Calculated properties

compound; case; method; remark; result
[Ni(H2O)6]²⁺ + C2O4²⁻ = [Ni(C2O4)(H2O)4] + 2 H2O (aqueous); ligand, in any protonation state: oxalate; ωB97M-V/C-PCM//B3LYP-D4 with no outer waters; the same calculation in ωB97M-V/SMD missed its lab check; log K for binding at 25 °C 21.5
gas-phase DEA reaction FeCl2 + e⁻ → FeCl + Cl⁻; -; B2GP-PLYP-D3(BJ)//ωB97X-D3(BJ); "not checked against measurements; a ground state's spin is unsure"; thermochemical reaction threshold ΔE(0 K) 1.11 eV